DFT results

We ran r²SCAN on the (100) surface plane of BaZn<sub>13</sub> intermetallic (Fm-3c, cubic) (terminated by a half layer of Ba over 2 Zn) and found that its tensile surface stress averaged over directions is 1.2 N/m.
We ran r2SCAN with HSE06 band edges on lithium replacing calcium (LiCa) in calcium hafnium oxide Ca<sub>6</sub>HfO<sub>8</sub> (Fm-3m, cubic) (remark: further charges may be stable) and found that its unpaired electrons (charge 0) is 1 and its unpaired electrons (charge -1) is 0.00.
We ran r2SCAN with HSE06 band edges on a titanium-on-strontium antisite (TiSr) in strontium titanium oxide SrTiO<sub>3</sub> (P4mm, tetragonal) (under the most favorable growth conditions for the defect) (remark: further charges may be stable; By its imaginary polar vibration the perfect crystal would distort at 0 K, and these numbers are for the undistorted form) and found that its formation energy with Fermi level at valence band top (charge +2) is -4.37 eV and its formation energy with Fermi level at valence band top (charge +1) is -1.77 eV.
When the (001) surface plane of UTeS (Pnma, orthorhombic) (terminated by Te over U) is calculated with r²SCAN, the tensile surface stress averaged over directions is -0.4 N/m.